## potassium cyanamide (K2CN2) in C2/m, No. 12, (100) surface plane, slab thickness = 10.9 Å
DFT (PBEsol) results
calculated band gap: 2.12 eV